Task: estimate the HSE06 result for B_i^{×} in CoAl11 (P-3m1) (48-atom supercell) (remark: doubtful).
Answer: net spin moment of the cell 5.157 μB

Task: estimate the r2SCAN result for Ti_Bi in Bi2S3O12 (C2/c) (substituted fraction x = 1/4).
Answer: net spin moment of the cell 1 μB

Q: What does PBEsol give for Be_Si (site 2 of 3) in open-framework elemental silicon (Si24) (dopant: Be, 1.67%) (remark: doubtful)?
A: The net spin moment of the cell is 0.245 μB and the largest spin moment on one atom is 0.023 μB.

Task: estimate the mTASK result for Gd_Ba in CaC2-type barium dioxide (substituted fraction x = 1/8).
Answer: net spin moment of the cell 8 μB and largest spin moment on one atom 6.785 μB

Task: estimate the r2SCAN result for N_i^{×} in ScInAlN3 (P3m1) (48-atom supercell).
Answer: net spin moment of the cell 1 μB and largest spin moment on one atom 0.399 μB

Q: What does PBEsol give for Br_O in tetragonal zircon bismuth vanadium tetraoxide (I41/amd) (substituted fraction x = 1/24)?
A: The net spin moment of the cell is 1 μB and the largest spin moment on one atom is 0.599 μB.

Task: estimate the r2SCAN result for Fe_Hf in 1T-hafnium(IV) sulfide (P-3m1) (substituted fraction x = 1/9).
Answer: net spin moment of the cell 4 μB and largest spin moment on one atom 3.512 μB

Q: What does HSE06 give for O_N (next to 3 Al and 1 Sc) in ScGaAlN3 (P63mc) (substituted fraction x = 1/18) (remark: doubtful)?
A: The net spin moment of the cell is 0.500 μB and the largest spin moment on one atom is 0.080 μB.